Calculated properties

TaB [Cmcm], (100) surface, 9.8 Å film / DFT-LDA (remark: doubtful: it includes the strain energy of another functional's geometry) / surface energy γ: 4.56 J/m^2
rhombohedral BaIrRh2In4(10-10) slab [#166], 5.2-Å-thick slab / DFT (r2SCAN) / density of states within about 0.2 eV of the Fermi energy: 0.445 states/eV per atom
tetragonal TiNb2Cu [#99] / DFT-LDA / density of states within about 0.4 eV of the Fermi energy: 1.040 states/eV per atom
tetragonal ZrNi2Si2 [#139], vanadium dopant on a Si site, 1 out of 10 / DFT (r2SCAN) / substitution energy E_sub: 2.85 eV
rhombohedral Y2PTe [#160], La dopant on an Y site (LaY) (3-fold site), 1 out of 14 / AM05 (remark: doubtful: it includes the strain energy of another functional's geometry) / substitution energy E_sub: 0.17 eV
tetragonal Cs2SnBr4I2(100) slab [#139], 4.0-Å-thick slab / DFT (r2SCAN) / ionisation energy: 6.47 eV
hexagonal LaSeF [#194] / PET-OMAD-S (machine-learned potential) / volume: 21.3 A^3/atom
SrCuZnGe2, thin film exposing the (100) face, around 9 Å in thickness, indices relative to the ordered structure's axes / mBEEF / density of states within about 0.2 eV of the Fermi energy: 0.463 states/eV per atom
tetragonal TiNbSn4 [#140], Hf dopant on a Nb site (HfNb), 1 out of 4 / TM (remark: doubtful: it includes the strain energy of another functional's geometry) / substitution energy E_sub: 0.13 eV
Ti3IrO [Cmcm] / DFT (r2SCAN) / length of lattice vector a: 2.991 angstrom / length of lattice vector b: 10.85 angstrom / lattice constant c: 8.277 angstrom / theoretical density: 8.703 g/cm³ / avg. NN distance rNN: 2.208 angstrom / min. internuclear distance: 2.108 angstrom
orthorhombic TiWO4 [#30] / DFT (PBEsol) / density of states within about 0.4 eV of the Fermi energy: 0.642 states/eV per atom / mixing energy relative to WO2 and TiO2 in the Pbcn structure: 90.80 meV atom⁻¹
hexagonal Sc2PAs [#194], neutral vacant P site (VP), 32 atoms per supercell, pure elements as reference / DFT (PBEsol) / energy of formation: 3.50 eV